First-principles data

2H-TaSe2 in P63/mmc, Sb substituting for Se, 25% Sb | r2SCAN+D3(BJ) | lattice constant a: 3.369 Å | lattice constant c: 13.72 Å | mean distance from the doped site to its 3 nearest neighbours: 2.977 Å | change in volume per atom: 1.019 %
AgLa₄Mg₃ in P4/mmm, neutral Nᵢ defect, 32-atom cell | LDA | density of states within about 0.4 eV of the Fermi level: 0.921 states/eV per atom
Y3SnTe2 in C2/m, Bi substituting for Y (site 2 of 2), 1 in 15 | HSE12s | density of states within about 0.4 eV of the Fermi level: 0.297 states/eV per atom
Sc₃Si in Pnma, (100)-oriented surface, 10.7 Å film | PBEsol | calculated band gap: 0.00 eV
Ti5Co6Ni in Immm, (001) surface, 5.9 Å film | r2SCAN | surface energy: 2.44 J/m²
Fe2Co3Pt in P4/mmm, neutral Co vacancy (14-fold site), 24-atom cell, from the pure elements | PET-OMat-S (machine-learned potential) | formation energy: 1.65 eV
Zn₃Se₂Te in P6₃mc | PBEsol | bulk modulus: 59 GPa
Pd₆CaAs₄ in P6̄m2 | r2SCAN | lattice constant a: 7.390 Å | lattice constant c: 3.933 Å